Relaxed structures from a DFT study of Mg on Si's site at the perfect 60° dislocation in Si (Fd-3m)

They can include metastable forms and reference structures, such as a clean host or a free molecule. Learned potentials proposed many of the starting structures, and made any amorphous part.

The defect in the dipole's cell (MgSi575, charge +2), relaxed in r2SCAN:
576
Lattice="18.2425 -18.9558 -1.0481 21.6862 18.9558 0.6063 0 0 15.3992" pbc="T T T"
Si 23.885 -0.36 -0.201
Si 26.033 0.542 -0.195
Si 17.617 -2.757 -0.067
Si 19.828 -16.197 0.011
Si 22.112 -15.394 0.022
Si 20.055 -6.707 0.044
Si 22.269 -5.898 0.045
Si 15.467 -3.6 0.001
Si 22.111 -3.532 -0.042
Si 24.322 -2.693 -0.012
Si 15.473 -15.433 0.06
Si 15.635 -13.083 0.133
Si 22.278 -13.021 0.071
Si 17.842 -12.248 0.086
Si 24.551 -12.25 0.11
Si 17.892 -9.886 0.104
Si 24.6 -9.849 0.106
Si 20.104 -9.073 0.079
Si 13.495 -6.847 0.143
Si 26.848 -6.598 0.116
Si 15.636 -5.954 0.082
Si 11.298 -3.186 0.138
Si 13.533 -9.167 0.172
Si 26.854 -9.038 0.161
Si 29.104 -5.718 0.172
Si 29.122 -3.228 0.15
Si 11.334 -9.909 0.343
Si 10.893 -0.937 0.327
Si 31.596 -2.604 0.383
Si 9.13 -6.159 0.475
Si 38.817 -0.422 0.516
Si 32.303 -0.299 0.504
Si 6.918 -6.813 0.6
Si 9.147 -3.871 0.59
Si 34.561 0.391 0.555
Si 34.939 2.731 0.725
Si 5.005 -2.749 0.758
Si 30.795 3.785 0.915
Si 33.015 6.739 0.881
Si 5.445 -0.411 0.969
Si 7.716 0.315 1.037
Si 1.162 0.412 0.974
Si 30.803 6.074 1.01
Si 8.399 2.629 1.134
Si 28.602 9.833 1.129
Si 28.68 2.993 1.311
Si 10.835 3.303 1.34
Si 10.836 5.76 1.294
Si 26.463 6.733 1.282
Si 13.085 9.079 1.313
Si 26.414 9.068 1.277
Si 24.312 13.059 1.346
Si 17.665 5.919 1.431
Si 24.282 5.951 1.396
Si 13.087 6.651 1.358
Si 19.878 6.714 1.429
Si 19.833 9.078 1.4
Si 15.343 9.872 1.375
Si 22.046 9.881 1.373
Si 22.102 12.24 1.396
Si 15.397 12.266 1.377
Si 17.673 13.026 1.415
Si 24.474 15.413 1.423
Si 15.608 2.733 1.493
Si 22.284 2.755 1.542
Si 17.817 3.553 1.511
Si 24.424 3.612 1.502
Si 17.848 15.393 1.468
Si 20.132 16.192 1.477
Si 13.966 -0.452 1.672
Si 20.539 -0.402 1.709
Si 16.103 0.395 1.659
Si 22.722 0.42 1.713
Si 27.15 -0.301 1.849
Si 29.122 0.797 1.777
Si 18.758 -15.398 1.945
Si 18.751 -3.559 1.873
Si 25.531 -3.489 1.946
Si 14.369 -2.804 1.919
Si 20.938 -2.748 1.862
Si 16.522 -16.235 1.97
Si 18.931 -13.036 2.003
Si 21.168 -12.231 1.996
Si 21.22 -9.862 2.004
Si 16.798 -9.095 2.034
Si 23.457 -9.068 2.021
Si 16.739 -6.741 2.007
Si 23.417 -6.689 1.983
Si 18.924 -5.92 1.962
Si 25.649 -5.869 2.024
Si 12.36 -3.916 2.046
Si 27.767 -2.607 2.023
Si 14.581 -12.263 2.068
Si 14.615 -9.928 2.095
Si 27.973 -9.894 2.107
Si 30.236 -6.583 2.136
Si 12.434 -6.198 2.119
Si 10.234 -9.179 2.302
Si 32.533 -5.871 2.252
Si 32.673 -3.489 2.312
Si 10.23 -6.878 2.366
Si 35.018 -2.758 2.36
Si 31.328 0.659 2.431
Si 5.874 -5.981 2.545
Si 8.133 -2.957 2.547
Si 35.559 -0.435 2.468
Si 37.811 0.379 2.469
Si 5.95 -3.652 2.651
Si 33.978 3.614 2.679
Si 10.847 -0.902 2.771
Si 31.784 2.925 2.796
Si 34.065 5.939 2.782
Si 2.206 -0.398 2.901
Si 4.49 0.407 2.937
Si 8.571 -0.671 2.956
Si 4.957 2.749 2.997
Si 29.709 6.803 2.972
Si 29.697 9.106 3.036
Si 7.3 3.477 3.06
Si 7.42 5.872 3.092
Si 27.543 6.011 3.224
Si 9.706 6.621 3.194
Si 11.961 9.93 3.215
Si 25.324 9.896 3.199
Si 25.358 12.23 3.247
Si 12.137 2.633 3.319
Si 27.654 3.687 3.303
Si 14.274 5.889 3.303
Si 16.51 6.699 3.341
Si 23.18 6.74 3.316
Si 16.478 9.079 3.308
Si 23.134 9.089 3.292
Si 18.718 9.865 3.323
Si 18.779 12.233 3.337
Si 21.019 13.034 3.328
Si 25.547 2.791 3.414
Si 14.382 3.504 3.38
Si 21.154 3.563 3.445
Si 20.996 5.922 3.358
Si 21.204 15.394 3.393
Si 23.449 16.219 3.373
Si 12.681 0.312 3.5
Si 18.972 2.753 3.459
Si 17.212 -0.416 3.622
Si 19.379 0.407 3.611
Si 23.841 -0.394 3.699
Si 25.987 0.469 3.714
Si 15.48 -3.6 3.846
Si 22.093 -3.551 3.813
Si 17.628 -2.76 3.788
Si 24.304 -2.732 3.838
Si 19.825 -16.195 3.864
Si 15.478 -15.434 3.909
Si 22.106 -15.39 3.872
Si 22.272 -13.022 3.921
Si 17.843 -12.252 3.937
Si 20.1 -9.082 3.929
Si 20.045 -6.716 3.894
Si 15.64 -5.956 3.937
Si 22.257 -5.917 3.895
Si 11.221 -3.001 3.852
Si 15.635 -13.08 3.978
Si 24.545 -12.255 3.959
Si 17.889 -9.89 3.955
Si 24.592 -9.861 3.956
Si 26.848 -9.058 4.015
Si 13.512 -6.879 4.047
Si 26.84 -6.633 3.97
Si 29.095 -5.745 4.037
Si 29.09 -3.3 3.992
Si 13.544 -9.19 4.052
Si 11.337 -9.916 4.199
Si 31.538 -2.645 4.218
Si 9.14 -6.104 4.316
Si 32.196 -0.34 4.325
Si 6.927 -6.771 4.446
Si 9.14 -3.806 4.417
Si 38.838 -0.431 4.383
Si 34.494 0.395 4.374
Si 5.031 -2.754 4.622
Si 34.942 2.73 4.577
Si 33.012 6.732 4.737
Si 1.157 0.415 4.825
Si 30.802 3.771 4.776
Si 5.549 -0.425 4.858
Si 30.797 6.066 4.866
Si 7.888 0.292 4.974
Si 8.432 2.634 4.994
Si 28.602 9.876 4.98
Si 10.841 5.765 5.148
Si 26.422 6.839 5.111
Si 26.396 9.149 5.118
Si 10.851 3.311 5.199
Si 24.283 5.947 5.233
Si 13.09 6.653 5.208
Si 13.085 9.081 5.164
Si 19.832 9.079 5.249
Si 15.345 9.866 5.227
Si 22.044 9.89 5.219
Si 22.103 12.247 5.245
Si 15.401 12.255 5.231
Si 24.322 13.048 5.198
Si 15.59 2.733 5.338
Si 28.711 2.95 5.275
Si 24.434 3.593 5.314
Si 17.659 5.916 5.279
Si 19.872 6.713 5.276
Si 17.676 13.017 5.267
Si 17.858 15.381 5.326
Si 24.492 15.407 5.28
Si 20.138 16.186 5.33
Si 22.281 2.759 5.377
Si 17.803 3.547 5.358
Si 13.83 -0.499 5.493
Si 15.995 0.383 5.49
Si 20.505 -0.411 5.563
Si 22.659 0.414 5.559
Si 18.745 -3.569 5.73
Si 20.928 -2.755 5.716
Si 27.227 -0.318 5.662
Si 16.516 -16.234 5.823
Si 18.756 -15.403 5.801
Si 23.412 -6.697 5.835
Si 18.925 -5.928 5.816
Si 12.287 -3.747 5.808
Si 25.529 -3.499 5.793
Si 14.372 -2.808 5.757
Si 18.927 -13.04 5.857
Si 14.59 -12.282 5.924
Si 21.166 -12.237 5.85
Si 21.215 -9.867 5.857
Si 16.799 -9.099 5.887
Si 23.453 -9.076 5.873
Si 16.741 -6.743 5.861
Si 12.388 -6.071 5.935
Si 25.646 -5.88 5.874
Si 27.778 -2.63 5.857
Si 14.627 -9.956 5.957
Si 27.972 -9.901 5.961
Si 30.232 -6.602 5.989
Si 10.239 -9.156 6.144
Si 32.527 -5.878 6.1
Si 32.659 -3.496 6.144
Si 10.222 -6.854 6.207
Si 35.007 -2.762 6.202
Si 35.52 -0.432 6.292
Si 37.79 0.38 6.308
Si 31.384 0.641 6.267
Si 5.89 -5.971 6.408
Si 8.194 -2.954 6.424
Si 29.094 0.864 6.381
Si 5.993 -3.639 6.519
Si 33.994 3.614 6.537
Si 31.807 2.927 6.649
Si 34.07 5.939 6.636
Si 2.194 -0.401 6.735
Si 4.456 0.415 6.748
Si 4.956 2.751 6.838
Si 29.704 6.834 6.812
Si 8.774 -0.727 6.916
Si 7.299 3.488 6.901
Si 7.418 5.877 6.939
Si 29.7 9.132 6.877
Si 27.497 6.155 7.038
Si 9.705 6.62 7.046
Si 27.573 3.873 7.081
Si 23.175 6.75 7.148
Si 23.133 9.098 7.136
Si 11.961 9.92 7.072
Si 25.326 9.901 7.074
Si 25.369 12.238 7.113
Si 12.141 2.602 7.181
Si 25.543 2.801 7.234
Si 14.379 3.495 7.236
Si 14.271 5.883 7.157
Si 20.993 5.924 7.205
Si 16.508 6.694 7.194
Si 16.477 9.073 7.161
Si 18.718 9.859 7.175
Si 18.779 12.227 7.19
Si 21.019 13.028 7.181
Si 21.204 15.387 7.245
Si 23.442 16.214 7.216
Si 18.964 2.754 7.301
Si 21.147 3.564 7.281
Si 17.184 -0.417 7.443
Si 12.747 0.286 7.425
Si 19.352 0.405 7.447
Si 23.797 -0.396 7.505
Si 25.937 0.451 7.48
Si 17.613 -2.758 7.635
Si 19.832 -16.201 7.715
Si 22.114 -15.398 7.725
Si 20.043 -6.719 7.749
Si 22.255 -5.918 7.747
Si 15.463 -3.6 7.703
Si 22.092 -3.553 7.662
Si 24.301 -2.729 7.679
Si 15.474 -15.439 7.769
Si 15.631 -13.088 7.84
Si 22.276 -13.027 7.773
Si 17.838 -12.254 7.791
Si 24.548 -12.259 7.812
Si 17.886 -9.893 7.808
Si 24.594 -9.863 7.808
Si 20.097 -9.084 7.782
Si 13.496 -6.844 7.844
Si 26.842 -6.631 7.82
Si 15.636 -5.954 7.784
Si 29.095 -3.288 7.836
Si 11.3 -3.183 7.84
Si 13.536 -9.163 7.875
Si 26.849 -9.057 7.867
Si 29.095 -5.74 7.886
Si 11.337 -9.897 8.044
Si 10.893 -0.934 8.03
Si 31.549 -2.641 8.057
Si 9.13 -6.153 8.181
Si 38.833 -0.427 8.228
Si 32.239 -0.342 8.179
Si 34.516 0.385 8.233
Si 6.918 -6.803 8.308
Si 9.147 -3.866 8.294
Si 34.94 2.72 8.436
Si 5.007 -2.751 8.46
Si 30.783 3.825 8.601
Si 33.017 6.754 8.581
Si 5.448 -0.412 8.672
Si 7.718 0.314 8.739
Si 1.174 0.407 8.679
Si 30.801 6.107 8.703
Si 29.046 0.906 8.839
Si 8.399 2.628 8.835
Si 28.598 9.844 8.841
Si 28.618 3.153 8.997
Si 10.835 3.303 9.043
Si 10.836 5.76 8.997
Si 26.422 6.805 9.009
Si 13.084 9.078 9.018
Si 26.395 9.122 8.998
Si 24.399 3.627 9.112
Si 17.664 5.919 9.132
Si 24.263 5.966 9.069
Si 13.087 6.65 9.061
Si 19.877 6.714 9.128
Si 19.833 9.078 9.101
Si 15.345 9.866 9.078
Si 22.046 9.881 9.073
Si 22.103 12.239 9.097
Si 15.4 12.258 9.081
Si 17.675 13.02 9.117
Si 24.314 13.054 9.051
Si 24.477 15.409 9.126
Si 15.605 2.733 9.193
Si 22.265 2.76 9.217
Si 17.814 3.553 9.211
Si 17.855 15.386 9.172
Si 20.139 16.188 9.18
Si 13.962 -0.454 9.377
Si 20.495 -0.408 9.409
Si 27.161 -0.274 9.42
Si 16.098 0.394 9.365
Si 22.661 0.419 9.398
Si 18.759 -15.399 9.647
Si 18.742 -3.567 9.576
Si 25.539 -3.477 9.636
Si 14.367 -2.808 9.622
Si 20.927 -2.751 9.562
Si 16.522 -16.238 9.674
Si 18.932 -13.037 9.705
Si 21.169 -12.231 9.697
Si 21.221 -9.861 9.706
Si 16.788 -9.105 9.738
Si 23.458 -9.066 9.722
Si 16.731 -6.75 9.711
Si 23.42 -6.685 9.684
Si 18.917 -5.927 9.666
Si 25.653 -5.861 9.72
Si 12.358 -3.92 9.748
Si 27.78 -2.58 9.691
Si 14.561 -12.278 9.771
Si 14.603 -9.942 9.799
Si 27.974 -9.896 9.813
Si 30.234 -6.587 9.839
Si 12.431 -6.203 9.821
Si 10.229 -9.186 10.005
Si 32.53 -5.869 9.95
Si 32.663 -3.486 9.989
Si 31.161 0.67 9.99
Si 10.227 -6.884 10.07
Si 35.009 -2.758 10.05
Si 35.525 -0.429 10.153
Si 37.79 0.38 10.158
Si 5.872 -5.979 10.253
Si 8.132 -2.956 10.251
Si 5.949 -3.651 10.357
Si 33.933 3.59 10.374
Si 10.846 -0.903 10.476
Si 31.729 2.888 10.464
Si 34.04 5.916 10.48
Si 2.212 -0.4 10.607
Si 4.494 0.407 10.64
Si 8.571 -0.671 10.659
Si 4.96 2.749 10.699
Si 29.703 6.789 10.678
Si 29.695 9.096 10.743
Si 7.302 3.477 10.763
Si 7.421 5.872 10.796
Si 27.526 6.04 10.921
Si 9.707 6.62 10.899
Si 11.961 9.929 10.924
Si 25.317 9.905 10.93
Si 12.139 2.632 11.022
Si 25.48 2.876 11.04
Si 27.607 3.719 11.015
Si 14.276 5.888 11.006
Si 16.512 6.698 11.045
Si 23.179 6.733 11.012
Si 16.48 9.077 11.012
Si 23.132 9.084 10.993
Si 18.72 9.862 11.026
Si 18.781 12.23 11.04
Si 25.355 12.237 10.965
Si 21.022 13.03 11.032
Si 14.384 3.503 11.084
Si 21.156 3.564 11.137
Si 20.993 5.922 11.059
Si 21.207 15.39 11.097
Si 23.451 16.216 11.076
Si 12.68 0.311 11.204
Si 25.943 0.576 11.24
Si 18.973 2.752 11.158
Si 17.207 -0.423 11.33
Si 23.835 -0.37 11.344
Si 19.373 0.404 11.322
Si 15.472 -3.615 11.548
Si 22.102 -3.535 11.511
Si 17.62 -2.769 11.491
Si 24.313 -2.694 11.518
Si 19.828 -16.194 11.563
Si 15.458 -15.438 11.603
Si 22.108 -15.386 11.573
Si 22.276 -13.017 11.622
Si 17.839 -12.252 11.636
Si 20.103 -9.076 11.629
Si 20.052 -6.709 11.596
Si 15.623 -5.976 11.639
Si 22.266 -5.9 11.593
Si 11.22 -3.004 11.553
Si 15.629 -13.084 11.676
Si 24.548 -12.246 11.66
Si 17.891 -9.89 11.655
Si 24.598 -9.848 11.657
Si 26.851 -9.041 11.718
Si 13.493 -6.911 11.748
Si 26.85 -6.606 11.667
Si 29.096 -5.714 11.736
Si 29.12 -3.245 11.665
Si 13.507 -9.232 11.753
Si 11.295 -9.987 11.896
Si 31.542 -2.613 11.893
Si 9.138 -6.109 12.018
Si 32.077 -0.281 11.97
Si 34.415 0.4 12.034
Si 6.927 -6.78 12.15
Si 9.139 -3.81 12.119
Si 38.824 -0.427 12.074
Si 5.029 -2.751 12.326
Si 34.916 2.723 12.269
Si 32.938 6.638 12.435
Si 1.149 0.418 12.52
Si 30.637 3.545 12.466
Si 5.549 -0.424 12.561
Si 30.713 5.903 12.555
Si 7.888 0.293 12.676
Si 8.434 2.634 12.696
Si 28.602 9.865 12.686
Si 26.437 6.805 12.843
Si 26.403 9.125 12.837
Si 28.513 2.567 12.865
Si 10.852 3.311 12.901
Si 10.843 5.764 12.85
Si 24.282 5.949 12.936
Si 13.092 6.653 12.911
Si 13.087 9.08 12.866
Si 15.345 9.871 12.928
Si 22.047 9.879 12.926
Si 22.104 12.239 12.949
Si 15.399 12.263 12.93
Si 24.319 13.053 12.91
Si 15.596 2.73 13.041
Si 24.427 3.602 13.016
Si 17.662 5.914 12.983
Si 19.876 6.71 12.982
Si 19.834 9.075 12.952
Si 17.674 13.021 12.966
Si 17.85 15.386 13.02
Si 24.49 15.41 12.987
Si 20.132 16.188 13.027
Si 22.28 2.766 13.077
Si 17.812 3.545 13.063
Si 13.831 -0.503 13.195
Si 27.277 0.271 13.171
Si 15.997 0.379 13.195
Si 20.541 -0.402 13.261
Si 22.705 0.43 13.253
Si 18.752 -3.565 13.429
Si 20.936 -2.748 13.415
Si 16.511 -16.231 13.514
Si 18.754 -15.395 13.495
Si 21.176 -12.218 13.548
Si 23.452 -6.632 13.532
Si 18.926 -5.924 13.514
Si 12.285 -3.757 13.507
Si 25.58 -3.34 13.483
Si 14.367 -2.814 13.457
Si 27.861 -2.373 13.482
Si 18.934 -13.03 13.553
Si 14.58 -12.287 13.619
Si 21.235 -9.841 13.556
Si 16.795 -9.099 13.584
Si 23.478 -9.032 13.571
Si 16.742 -6.744 13.559
Si 12.38 -6.085 13.634
Si 25.701 -5.774 13.566
Si 14.623 -9.962 13.654
Si 27.975 -9.891 13.659
Si 30.239 -6.583 13.678
Si 10.229 -9.183 13.84
Si 32.53 -5.853 13.797
Si 32.654 -3.463 13.834
Si 10.217 -6.875 13.903
Si 35.004 -2.748 13.895
Si 35.48 -0.414 13.962
Si 37.765 0.385 13.991
Si 31.373 0.64 13.997
Si 5.889 -5.971 14.107
Si 8.193 -2.955 14.123
Si 5.992 -3.64 14.219
Si 33.955 3.602 14.225
Si 34.06 5.922 14.331
Si 2.187 -0.395 14.432
Si 4.451 0.419 14.446
Si 31.765 2.889 14.352
Si 4.956 2.754 14.538
Si 29.709 6.776 14.504
Si 8.773 -0.728 14.616
Si 7.3 3.492 14.601
Si 7.42 5.882 14.638
Si 29.696 9.087 14.571
Si 27.545 5.99 14.718
Si 9.706 6.626 14.745
Si 27.626 3.66 14.759
Si 23.139 9.086 14.843
Si 11.963 9.932 14.77
Si 25.332 9.891 14.781
Si 25.371 12.231 14.816
Mg 29.262 -0.354 14.892
Si 12.142 2.601 14.88
Si 14.381 3.493 14.936
Si 14.273 5.881 14.857
Si 21.001 5.921 14.912
Si 16.509 6.694 14.894
Si 23.187 6.734 14.866
Si 16.477 9.075 14.86
Si 18.717 9.861 14.875
Si 18.776 12.229 14.889
Si 21.016 13.029 14.88
Si 21.198 15.389 14.942
Si 23.435 16.221 14.916
Si 18.979 2.753 15.008
Si 25.502 2.841 14.986
Si 21.165 3.561 14.996
Si 17.204 -0.415 15.142
Si 12.745 0.284 15.124
Si 19.38 0.406 15.15
